First-principles data

[MACE-MPA-0 (machine-learned potential)] rhombohedral KSr2InBr6 [R3]: atomic volume = 40.2 Å3/atom
[DFT-HSE06] monoclinic In3CrNi2O6 [C2/m]: atomic volume = 12.3 Å3/atom
[DFT-PBEsol] orthorhombic Ir3Pd3Ge2Si [Amm2]: atomic volume = 14.4 Å3/atom
[r2SCAN+SOC] tetragonal Y4Sc [I4/m]: atomic volume = 31.5 Å3/atom
[HISS] tetragonal CuYTe2 [I-42d]: atomic volume = 33.7 Å3/atom
[PET-MAD-S 1.6+D3(BJ) (machine-learned potential)] Cd2HgZnS4 [P3m1]: atomic volume = 23.7 Å3/atom
[PET-OMat-S (machine-learned potential)] KNaCu2Se2 [P-3m1]: atomic volume = 22.6 Å3/atom
[DFT-PBEsol] cubic NbNiGa [F-43m]: atomic volume = 15.3 Å3/atom